{"formula": "tetragonal RbKTe", "sg": "P4/nmm, No. 129", "xc": "PET-OMat-S (machine-learned potential)", "c44 [GPa]": 5.74, "polycrystalline Poisson's ratio ν (Hill average)": 0.285, "polycrystalline longitudinal elastic wave velocity v_l [km/s]": 2.548, "S-wave velocity of the polycrystalline material [km/s]": 1.397, "Θ_D (elastic) [K]": 129.6}
{"formula": "tetragonal Ta2Se", "sg": "P4/nmm, No. 129", "case": "under uniaxial strain of -2.4% in the [110] direction", "xc": "HSE06+D3(BJ)", "remark": "without LO-TO splitting", "highest optical phonon frequency at Γ [cm^-1]": 242}
{"formula": "orthorhombic MgCd4Te5", "sg": "Imm2, No. 44", "xc": "r²SCAN", "harmonic mean of the directional hole effective masses [m_e]": 0.306}
{"formula": "cubic SrCaCdGa", "sg": "F-43m, No. 216", "xc": "HSE", "c44 [GPa]": 29.45, "polycrystalline Poisson's ratio ν (Hill average)": 0.246, "polycrystalline longitudinal elastic wave velocity v_l [km/s]": 3.606, "S-wave velocity of the polycrystalline material [km/s]": 2.093, "Θ_D (elastic) [K]": 224.8}
{"formula": "AgIn2AsS2", "sg": "I-4m2", "case": "at 1 GPa", "xc": "evGW@r²SCAN", "calculated energy gap [eV]": 0.7}
{"formula": "rhombohedral CdSe (cadmium(II) selenide)", "sg": "R-3m, No. 166", "xc": "DFT-LDA", "remark": "without LO-TO splitting", "highest optical phonon frequency at Γ [cm^-1]": 203}
{"formula": "cubic MgScPtAg", "sg": "F-43m, No. 216", "xc": "r²SCAN", "E_f [eV per atom]": -0.7}
{"formula": "CdI2-type hafnium(IV) selenide", "case": "under uniaxial strain of -1.6% in the [1-100] direction", "xc": "rVV10", "E_strained − E_unstrained [meV/atom]": 2.200, "uniaxial stress (+ tensile, − compressive) [GPa]": -1.711}
{"formula": "monoclinic Na2AuCoO4", "sg": "Cm, No. 8", "case": "+1.5% equibiaxial strain in (100), other strain components zero", "xc": "HSE", "net magnetization [μB/atom]": 0.0}
{"formula": "K2LiInF6", "sg": "Fm-3m", "xc": "optPBE-vdW", "calculated energy gap [eV]": 5.4}
{"formula": "trigonal Ac2O3 (actinium sesquioxide)", "sg": "P-3m1, No. 164", "case": "under 12 GPa pressure", "xc": "r²SCAN", "remark": "without LO-TO splitting", "highest optical phonon frequency at Γ [cm^-1]": 449}
{"formula": "rhombohedral Pb4CdSTe4", "sg": "R3m, No. 160", "case": "+3.6% shear deformation between [11-20] and [1-100]", "xc": "HSE", "lowest zone-center optical phonon frequency (negative if imaginary) [cm^-1]": 21.48}
{"formula": "AgCuZnGeS4", "sg": "I-4", "xc": "DFT-LDA", "E_f [eV per atom]": -0.5}
{"formula": "hexagonal Fe3Ni3SbAs2", "sg": "P-62m, No. 189", "xc": "PBEsol+SOC", "remark": "not the ground state; doubtful: it includes the strain energy of another functional's geometry", "mixing energy relative to FeNiAs and FeNiSb in the P-62m structure [meV/atom]": 20.27}
{"formula": "Ir2Ag3", "sg": "R-3m", "xc": "SevenNet-l3i5 (machine-learned potential)", "lowest zone-center optical phonon frequency (negative if imaginary) [cm^-1]": 25.83}
{"formula": "Mg2CdSc6Zn3", "sg": "Cmmm", "xc": "r²SCAN", "E_f [eV per atom]": -0.3}